First-principles data

## Cd3Ir2Ag [P4/mmm]
MS-PBEl results
density of states within about 0.2 eV of the Fermi level: 0.386 states/eV per atom

## monoclinic ordered Pb₂SnS₁.₅Se₁.₅ [C2/m]
r²SCAN results
remark: doubtful: the gap is so narrow that the bands may be inverted
hole mass (harmonic mean over directions): 0.100 m_e

## cubic NbPtCu₄ [F-43m], -1.6% biaxial strain in the (110) plane
MACE-MPA-0 (machine-learned potential) results
lowest optical phonon at the zone centre (negative if imaginary): 89.02 cm⁻¹

## V3Cu [Pm-3n]
r²SCAN results
density of states within about 0.2 eV of the Fermi level: 1.166 states/eV per atom
spin polarisation near the Fermi level: 35.42 %
largest spin moment on one atom: 0.404 μB

## hexagonal ZrTiOSe [P-6m2]
PBEsol results
formation energy: -1.78 eV/atom

## Zn5S4Se [R3m]
Stillinger-Weber (force field) results
remark: without LO-TO splitting
highest zone-center phonon: 467 cm-1

## tetragonal ZrIrCuZn [I-4m2], on the lattice of ZrIrPtZn
r²SCAN results
resistivity times mean free path, ρλ (in the basal plane): 17.28 10⁻¹⁶ Ω m²
resistivity times mean free path, ρλ (along c): 12.39 10⁻¹⁶ Ω m²

## orthorhombic ZrAu [Pmma]
r²SCAN results
resistivity at 300 K: 45.5 μΩ cm

## InGa3AlSb5 [R3m], +2% biaxial strain in the (0001) plane
HISS results
volume: 30.6 Å³/atom

## tetragonal ZnAlBSe₄ [I-4]
PBEsol results
elastic Debye temperature: 293.0 K

## In2SbTe [P4/mmm]
rSCAN results
formation energy: -0.23 eV/atom

## tetragonal LuMn₂Si₂ [I4/mmm]
MACE-MPA-0 (machine-learned potential) results
volume: 15.2 Å³/atom

## trigonal cesium hexachloroplutonate(IV) [P-3m1]
PBE0 results
largest spin moment on one atom: 4.238 μB

## CdHgZn2Te4 [P-42m]
r²SCANh results
calculated smallest direct gap: 1.308 eV

## tetragonal BaNa₂Y [P4/mmm], on the lattice of BaCa2Y
r²SCAN results
density of states within about 0.2 eV of the Fermi level: 1.609 states/eV per atom
mean Fermi velocity: 2.468 10⁵ m/s
Drude plasma energy (mean over directions): 3.002 eV
Drude plasma energy (in the basal plane): 3.043 eV
Drude plasma energy (along c): 2.919 eV
resistivity times mean free path, ρλ (mean over directions): 18.62 10⁻¹⁶ Ω m²

## cubic RhSi₂ [Fm-3m]
WC results
volume: 15.1 Å³/atom

## monoclinic MgZn₂AsClI₂ [Pm]
r²SCAN results
highest zone-centre vibration of the computed cell: 303.8 cm⁻¹
energy of mixing from Zn3AsClI2 and Mg3AsClI2 in the Pm structure: -42.97 meV/atom

## ZrScAu2 [P4mm]
r²SCAN-L results
density of states within about 0.4 eV of the Fermi level: 0.889 states/eV per atom

## trigonal ZrP₂O₆F₂ [P-3m1], +2% biaxial strain in the (0001) plane
LDA results
volume: 12.8 Å³/atom

## monoclinic Sr₂Zr₃O₈ [C2/m]
EV93 results
mean electronic relative permittivity: 3.771
long-wavelength refractive index (mean over directions): 1.942

## Ba3As2P4N8O6 [P-1], +2.4% uniaxial strain along [001], other dimensions held
MACE-MPA-0 (machine-learned potential) results
energy relative to the unstrained cell: 3.924 meV/atom
uniaxial stress, positive in tension: 3.622 GPa

## tetragonal In₂SbSe [P4/mmm]
r²SCAN results
remark: without LO-TO splitting
highest zone-center phonon: 164 cm-1

## tetragonal LaAgMoWO₈ [I-4]
PBEsol results
volume: 13.7 Å³/atom

## rhombohedral ordered RhBiSe₀.₇₅S₀.₂₅ [R3], -0.8% uniaxial strain along [11-20]
PBEsol results
energy relative to the unstrained cell: 0.598 meV/atom
uniaxial stress, positive in tension: -1.181 GPa

## trigonal Al₂B [P-3m1]
OFR2 results
volume: 12.6 Å³/atom

## GeSi5 [Imm2], +1% uniaxial strain along [001]
HSE06 results
calculated band gap: 1.05 eV

## CrMo [Fd-3m]
PBEsol results
bulk modulus: 271 GPa

## InGa3P2Bi2 [Amm2]
r²SCAN results
remark: without LO-TO splitting
highest zone-center phonon: 312 cm-1

## YCuTl5 [P4/mmm], on the lattice of YCuIn5
SevenNet-l3i5 (machine-learned potential) results
remark: without LO-TO splitting
highest zone-center phonon: 124 cm-1

## tetragonal MgIr₂In [P4/mmm]
vdW-DF2 results
formation energy: -0.26 eV/atom

## monoclinic ordered In₀.₅Ga₀.₅As₀.₂₅P₀.₅Sb₀.₂₅ [P2], -1% biaxial strain in the (100) plane
MACE-MPA-0 (machine-learned potential) results
lowest optical phonon at the zone centre (negative if imaginary): 54.21 cm⁻¹

## orthorhombic Zn₃ScS₄ [Cmmm], on the lattice of Mg3ScS4
HSE06 results
density of states within about 0.2 eV of the Fermi level: 0.288 states/eV per atom